Simulation summary

At the DD-PBE0 on HSE06 geometries level, B on Si's site next to S on Si's site in diamond cubic Si (Fd-3m) (charge 0, spin 1/2, about C3v symmetry, nucleus: Si with 4 Si at 2.35 to 2.36 Å, 3.41 Å from the atom with the most spin, mean of 3 alike) (remark: probably depends on the cell's size) shows a net spin on the atom (in its Voronoi cell) of 0.020 electrons.